DFT results

Compound  Case  Method  Remark  Result
(101)-oriented α-cristobalite SiO2 with a single-silanol surface concentration of 4.9 × 10¹⁴ cm⁻²  C atom (in a molecule with no bond to the surface; bonded to 2 H, O and C; one of 2 alike) of intact adsorbed SiHMe(OEt)2, adsorbed at a surface density of 0.61 × 10¹⁴ per cm²  PBEsol ΔSCF on r²SCAN+rVV10 geometries  not checked against measurements  core-level C 1s binding-energy shift (relative to C bonded to 2 H, O and C in gaseous SiHMe(OEt)2) 0.15 eV
surface-fluorinated (-111)-oriented monoclinic HfO2 (fluorine areal density 18.3 nm⁻²)  C atom (bonded to 3 H and N; C-N 1.46 Å; one of 2 alike) of intact adsorbed Hf(NEtMe)4, adsorbed at a surface density of 0.76 × 10¹⁴ per cm²  HSE06 ΔSCF on r²SCAN+rVV10 geometries  not checked against measurements; the surface is metastable, as it has a lower form; a bond of the surface opens  core-level C 1s binding-energy shift (relative to C bonded to 3 H and N in gaseous Hf(NEtMe)4, a mean over 4 such atoms) 0.40 eV